Simulation summary

[PBEsol] CoAuPd4Sn6 intermetallic (P-3m1, #164): enthalpy of formation = -0.41 eV per atom
[LDA] Hf2BAs (Cmcm, #63) (remark: doubtful: it includes the strain energy of another functional's geometry): enthalpy of formation = -0.82 eV per atom
[PET-OMat-S (machine-learned potential)] Zn5CaSe2Te4 (P3m1, #156): enthalpy of formation = -0.64 eV per atom
[PBEsol] IrCo6Pt5 intermetallic (Cmmm, #65): enthalpy of formation = -0.03 eV per atom
[r2SCAN+rVV10] Ta5WNb6 (Immm): enthalpy of formation = 0.00 eV per atom
[r2SCAN] Sn2Pb3STe4 (C2/m): enthalpy of formation = -0.42 eV per atom
[PBEsol] SrCoAl2 intermetallic (P21/m, #11): enthalpy of formation = -0.29 eV per atom
[r2SCAN+rVV10] Sn4CdZnSr4O2S12 (P-4, #81): enthalpy of formation = -1.46 eV per atom
[r2SCAN] CaBaAsBr (R-3m, #166): enthalpy of formation = -1.86 eV per atom
[r2SCAN] NbAg4 (I4/m): enthalpy of formation = 0.34 eV per atom
[PBEsol] zirconium niobium aluminum nitride Zr3NbAl2N2 (P3m1, #156): enthalpy of formation = -1.12 eV per atom
[r2SCAN] CoLaGeN (P4/nmm, #129): enthalpy of formation = -0.92 eV per atom
[WC] ScLaOSe2 (P4/nmm, #129) (remark: doubtful: it includes the strain energy of another functional's geometry): enthalpy of formation = -2.49 eV per atom
[r2SCAN] AuAgB2S4 (I-4, #82): enthalpy of formation = -0.24 eV per atom
[SevenNet-0 (machine-learned potential)] scandium tin carbide Sc6Sn2C (P-3m1, #164): enthalpy of formation = -0.67 eV per atom
[r2SCAN] CuWSe4 (P2/c): enthalpy of formation = -0.15 eV per atom
[PET-OMat-S (machine-learned potential)] Fe10CoNi intermetallic (P-1, #2): enthalpy of formation = 0.00 eV per atom
[MACE-MPA-0 (machine-learned potential)] uranium palladium germanide UPd2Ge2 (I4/mmm, #139): enthalpy of formation = -0.46 eV per atom
[r2SCAN] Mg2Ag3Cd3 intermetallic (P-6m2, #187): enthalpy of formation = -0.12 eV per atom
[AM05] ruthenium nickel fluoride RuNiF6 (R-3, #148) (remark: doubtful: it includes the strain energy of another functional's geometry): enthalpy of formation = -1.70 eV per atom
[optB86b-vdW] Mg6Pt2Ag intermetallic (P-3m1, #164) (remark: doubtful: it includes the strain energy of another functional's geometry): enthalpy of formation = -0.48 eV per atom
[r2SCAN] Hf2MoCd (P4/mmm): enthalpy of formation = -0.13 eV per atom
[r2SCAN] Fe4As3PSe4 (P1, #1), P1-ordered, unlike-pair fraction 40%: enthalpy of formation = -0.22 eV per atom
[r2SCAN] WGeO4 (P4/mmm, #123): enthalpy of formation = -1.54 eV per atom